Simulation summary

## AlH$_{3}$(N(CH$_{3}$)$_{3}$) adsorbate on Mo(110)
detailed balance with unit sticking on RPBE//rev-vdW-DF2 results
remark: the same calculation in rev-vdW-DF2 missed its lab check on binding energies; some starts fell apart, so it may be short-lived
log10 k$_{des}$(200 °C) in s⁻¹: -9.5
log10 k$_{des}$(300 °C) in s⁻¹: -4.9
log10 k$_{des}$(400 °C) in s⁻¹: -1.6